Simulation summary

Task: estimate the DFT (r2SCAN) result for a regular In-O bond near the interface of amorphous Al2O3 on amorphous InGaZnO4 (3.3 Å into the amorphous InGaZnO4 from interface 2, total charge 0, reaction: In-O + HF → In-F + H-O) (remark: one path at one site in one model; more than one step, with one saddle converged; not checked against measurements).
Answer: energy of the transition state relative to the neutral site alone and HF in the gas -0.11 eV